{"formula": "solid Sc(C7H9O2)3 (C7H9O2 has SMILES CC(=O)C1=C([O-])CCC1)", "case": "molecular crystal, space group P21/c, 4 formula units per primitive cell, hypothetical packing copied from the Al analogue", "xc": "r2SCAN+rVV10//rev-vdW-DF2", "remark": "the same calculation in rev-vdW-DF2 missed its lab check on differences between like compounds", "sublimation energy at 0 K without ZPE [kJ/mol]": 196.1, "enthalpy of sublimation at 298 K, estimated as the static sublimation energy minus 2RT [kJ/mol]": 191.1}
{"formula": "amorphous HfO2 with 6.7 OH per nm²", "case": "reaction InMe3 → InMe2* + Me* (InMe3 = trimethylindium), 1.19 nm² cell", "xc": "rev-vdW-DF2//r2SCAN+rVV10", "remark": "not checked against measurements; one patch of a glass that a learned potential made", "reaction energy from the separated reactants to the adsorbed products [eV]": -0.66}
{"formula": "orthorhombic Pca2_1 Hf0.5Zr0.5O2 doped with Ge on 6.25% of the cation sites, with uncompensated vacancies on 3.12% of the O sites", "case": "fully relaxed, one Hf15Zr15Ge2O62 special quasirandom structure (SQS), single-domain, x_1 along the long axis and x_3 along P, with P referenced to fluorite", "xc": "r2SCAN+rVV10", "remark": "not checked against measurements", "e31 [C/m2]": -2.23, "e32 [C/m2]": -2.14, "e15 [C/m2]": -0.67, "e24 [C/m2]": 0.60}
{"formula": "Mo(110) (clean surface)", "case": "(diisopropylamino)silane adsorbed on a full inhibitor layer of (dimethylamino)trimethylsilane (bound by SiMe3(NMe2) → SiC5H14N* + ½ H2; 2.0 per nm²), less one molecule per cell,, 1.54 nm² supercell", "xc": "r2SCAN+rVV10", "remark": "not checked against measurements", "molecular adsorption energy, E(surface + molecule) − E(surface) − E(molecule) [eV]": -3.44}
{"formula": "clean (110) surface of RuAl", "case": "surface Ru atom (bonded to 6 Al and 4 Ru, and to N and Ta of the adsorbate; 0.3 Å above the adsorbate-free surface's top heavy atom; one of 2 alike) beside reacted Ta(NMe2)5 (split into C8H24N4Ta (on Al and Ru), C2H5N (on Al and Ru) and H (on Ru)), 1.00 nm⁻² coverage", "xc": "r2SCAN ΔSCF on r2SCAN+rVV10 geometries", "remark": "its lab check passed, but had no case like this; its calibration, in a metal, may not carry over; other products may be lower", "Ru 3d5/2 binding energy (referenced to the Fermi level, calibrated to one measured line) [eV]": 279.17}
{"formula": "a-InGaZnO4 obtained at a quenching rate of 3 K ps⁻¹", "case": "O atom (bonded to 2 In and 1 Ga; 2.54 Å from the defect) at an O vacancy holding one H (charge +1; as H on metal; the missing O was bonded to 3 In and 1 Zn; nearest metals In at 2.1 Å, In at 2.1 Å, In at 2.5 Å, Zn at 2.7 Å and Ga at 3.1 Å)", "xc": "LAK on r2SCAN geometries", "remark": "such values missed their lab check; a learned potential made the glass", "¹⁷O NMR quadrupolar coupling parameter C_Q [MHz]": 5.10}
{"formula": "amorphous SiO2 with a surface OH concentration of 4.1 per nm²", "case": "reaction O-H* + (O)2GaMe* → (O)3Ga* + CH4 (later ligand exchange; following O-H* + GaMe3 → O-GaMe2* + CH4 and then O-H* + O-GaMe2* → (O)2GaMe* + CH4; the grafted Ga is bonded to two O of the surface), 1.45 nm² surface cell", "xc": "r2SCAN+rVV10", "remark": "this method missed its lab check on barriers; may be largely strain; one patch of a glass that a learned potential made", "forward activation energy [eV]": 2.27, "reverse activation energy from the adsorbed products [eV]": 1.11}
{"formula": "Al2O3 on SiO2 (both amorphous)", "case": "O atom (bonded to 2 Al at 1.71 to 1.76 Å with an angle of 128°; 3.6 Å from the defect's centre; 3.6 Å into the amorphous Al2O3 from the interface) at an O vacancy (charge -2; 4.4 Å into the amorphous Al2O3 from the interface) in a stack", "xc": "HSE06 hybrid DFT", "remark": "one small model of the interface; includes a wider rearrangement of the stack", "net charge on O from ground-state IAO population analysis [e]": -0.95}
{"formula": "beta-Si3N4", "case": "Fe_Si, charge state -2, 4 unpaired electrons, free-carrier scattering neglected, defect concentration 1 × 10²⁰ cm⁻³, T = 300 K, RTA", "xc": "HSE06 (partly with r2SCAN force constants) + T-matrix and Boltzmann transport", "remark": "the same calculation in r2SCAN missed its lab check on dopants that give free carriers; the defect's scattering is probably a little low; leaves out scattering by the defect's spin or reorientation; may not be converged in the phonon mesh; this method makes the pure crystal's conductivity far too high", "frequency below which phonons carry 50% of the heat [THz]": 2.6, "phonon mean free path (MFP) at which cumulative κ reaches 50% of the total [nm]": 490}
{"formula": "(0001) face of 4H-SiC with one hydrogen atom bonded to every surface silicon atom", "case": "etch step F2(g) → F (on the site's neighbour H) + F (on the site's own Si), with the surface's Si-H parted, which frees HF (the first reaction of F2 near the Si-C back bond of (*C)3SiH), 0.98 nm² surface cell", "xc": "HSE06-D3(BJ)//r2SCAN+rVV10 with a ωB97M-V cluster correction", "remark": "not checked against measurements; on the hexagonally stacked one of this polytype's two terraces", "product energy relative to the separated reactants [eV]": -7.31}
{"formula": "Pt2Al3", "sg": "P-3m1", "xc": "rev-vdW-DF2", "cell volume per atom [Å3/atom]": 16.2}
{"formula": "zinc-blende GaAs", "case": "nearest-neighbor H_i–V_As pair, charge +1, spin 1/2, about Cs symmetry, nucleus: H with 1 Ga at 1.60 Å, part of the defect, 2.79 Å from the atom with the most spin", "xc": "HSE06 hybrid DFT", "remark": "this charge is never the stable one", "¹H A-tensor principal component of least magnitude [MHz]": 13.6, "¹H A-tensor principal component of second-largest magnitude [MHz]": 14.6, "strongest principal component of the ¹H hyperfine interaction [MHz]": 30.3}
{"formula": "oxygen vacancy in TiN(001)/m-ZrO2(010)/TiN(001) stack (+5.5 O/nm²)", "case": "in monoclinic ZrO2, 4.6 Å from the outermost electrode layer at interface 1, site with 3 Zr nearest neighbours, areal density 9.2×10¹³ cm⁻²", "xc": "LAK", "remark": "one site in one model; includes a wider rearrangement of the stack; not checked against measurements", "E_f at the electrode's EF (O2 molecule reference) [eV]": 4.96, "electrode scavenging energy for this O, substituting an interior N that is pushed to or towards the interface, negative if favorable [eV]": 4.27, "energy to transfer this site's O onto an already vacant N site of the electrode (negative if energetically favourable) [eV]": 0.24, "O transfer energy from this site to the nearer interface (negative = favourable) [eV]": 3.10}
{"formula": "*SiH(CH3)3 → *Si(CH3)3 + *H over W(110)", "xc": "rev-vdW-DF2", "remark": "this method missed its lab check; it probably has a faster way to split; no saddle was found on the path; a reactant or product has no intact minimum", "peak energy of the proposed reaction pathway with respect to the gaseous reactant [eV]": -0.92}
{"formula": "OH-terminated amorphous Ta2O5 (4.7 OH nm⁻²)", "case": "reaction [C6H5N]H* + Ru(EtCp)2 → [C6H5N]Ru(EtCp)* + EtCpH (Ru(EtCp)2 = bis(ethylcyclopentadienyl)ruthenium) at a full inhibitor layer of aniline (bound by aniline + OH* → C6H6N* + H2O; 3.9 per nm²), A = 1.27 nm², P = 10 Pa", "xc": "transition-state theory on optB88-vdW//r2SCAN+rVV10", "remark": "not checked against measurements; a higher saddle may lie on the way; a spectator ligand has slipped on or left its metal; an unconfirmed saddle; one patch of a glass that a learned potential made; the slab has a lower form; with estimated vibrations", "Arrhenius activation energy Ea with the adsorbed state as initial state, T = 250 °C [eV]": 3.68, "log10 of the first-order rate constant for reaction of the adsorbed species, in s⁻¹, at 250 °C": -23.4, "log10 kr (reverse reaction, kr in s⁻¹) at 250 °C": 7.0, "decadic logarithm of the reaction probability per incident molecule at 250 °C": -33.4}
{"formula": "amorphous WO3 with 4.1 OH/nm² (model of the native oxide on W)", "case": "reaction Ru(dmpd)2 → C14H21Ru* + H* (by C-H scission; Ru(dmpd)2 = bis(2,4-dimethylpentadienyl)ruthenium), A = 1.46 nm², P = 10 Pa", "xc": "transition-state theory on r2SCAN+rVV10", "remark": "this method missed its lab check on sticking probabilities; a higher saddle may lie on the way; an unconfirmed saddle; an upper limit; one patch of a glass that a learned potential made; with estimated vibrations", "lg(A/s⁻¹) for the forward reaction of the adsorbed reactant, T = 250 °C": 13.1, "log10 of the first-order rate constant for reaction of the adsorbed species, in s⁻¹, at 250 °C": -5.1}
{"formula": "reaction Rh(C2H4)2(acac)(g) + 43/4 O2(g) → Rh(s) + 7 CO2(g) + 2 CO(g) + 15/2 H2O(g)", "case": "acac: acetylacetonate", "xc": "optB88-vdW//rev-vdW-DF2", "remark": "this method missed its lab check, putting depositions too far uphill", "electronic energy change of the reaction, ΔE [eV]": -42.75, "reaction free energy ΔG(T = 200 °C, pi = 1 bar for each gas) [eV]": -45.76, "reaction free energy ΔG(T = 300 °C, pi = 1 bar for each gas) [eV]": -46.41, "reaction free energy ΔG(T = 400 °C, pi = 1 bar for each gas) [eV]": -47.05}
{"formula": "free pair of neutral strontium and tellurium atoms", "case": "lowest-energy state found, with respect to the isolated atoms", "xc": "scalar-relativistic CCSD(T)", "remark": "not checked against measurements", "pair potential V(r) at r = 1.5 Å [eV]": 40.62, "pair potential V(r) at r = 1.6 Å [eV]": 28.53, "pair potential V(r) at r = 1.8 Å [eV]": 13.94, "pair potential V(r) at r = 2 Å [eV]": 5.704, "pair potential V(r) at r = 2.2 Å [eV]": 1.206, "pair potential V(r) at r = 2.4 Å [eV]": -1.083}
{"formula": "amorphous Al2O3 surface with F at an areal density of 7.2 atoms/nm²", "case": "Hf atom (in Cl3Hf; bonded to 3 Cl, and to 2 F and O of the surface) of reacted HfCl4 (split into Cl3Hf (on F and O) and Cl (on Al)), 0.90 nm⁻² coverage", "xc": "PBEsol ΔSCF on r2SCAN+rVV10 geometries", "remark": "not checked against measurements; one small patch, and a learned potential made the glass; the surface is metastable, as it has a lower form; other products may be lower; less sure for a transition metal in a compound", "shift in Hf 4f7/2 core ionisation energy relative to hafnium attached to 4 Cl in HfCl4 gas [eV]": -0.37}
{"formula": "Sn_4 cluster on monolayer WSe2", "case": "without surface reaction", "xc": "HSE06+D3(BJ)//r2SCAN+rVV10", "remark": "the same calculation in r2SCAN+rVV10 missed its lab check; the flat form isn't level", "energy of the heaped or upright form less the flat-lying form [eV]": 0.85}
{"formula": "Cu(111) (clean surface)", "case": "reaction AlMe3 → AlMe2* + Me* (AlMe3 = trimethylaluminium) at a full inhibitor layer of acetic acid (bound by AcOH → C2H3O2* + ½ H2; 6.7 per nm²), A = 1.48 nm², P = 10 Pa", "xc": "transition-state theory on optB88-vdW//r2SCAN+rVV10", "remark": "not checked against measurements; from a constrained structure, not a true saddle; the inhibitors move aside, over an unknown barrier; with estimated vibrations", "log10 of the net rate per site in s⁻¹ at 150 °C, ignoring competing reactions": -1.9, "log10 of the net rate per site in s⁻¹ at 250 °C, ignoring competing reactions": -1.5, "log10 of the net rate per site in s⁻¹ at 350 °C, ignoring competing reactions": -1.4}
{"formula": "gas-phase dissociative electron attachment e⁻ + GeMe2(NH2)2 → GeMe(NH2)2 + CH3⁻", "xc": "ωB97M-V//ωB97X-D3(BJ)", "remark": "not checked against measurements", "thermochemical threshold Eth(0 K) [eV]": 3.28}
{"formula": "second intermediate in the aqueous cleavage of the Si-N bond of Si(OSiH3)2(NH2)-NHSiH3 (a cluster model of silicon oxynitride) by acid hydrolysis with H3O⁺", "case": "3 further explicit waters, etchant at 1 mol/L, associative path; at this point: adduct", "xc": "ωB97M-V/SMD//B3LYP-D4", "bond order (Wiberg) of the Si–N linkage to the departing fragment": 0.79, "IAO-derived charge of the silicon center [e]": 1.80, "partial charge on the leaving nitrogen from intrinsic atomic orbital analysis [e]": -1.17}
{"formula": "CCCCO on Ru(10-11)", "xc": "r2SCAN+rVV10//rev-vdW-DF2", "remark": "the same calculation in rev-vdW-DF2 missed its lab check", "ΔE_form with CH4, H2O and H2 gases as the energy reference [eV]": 5.78}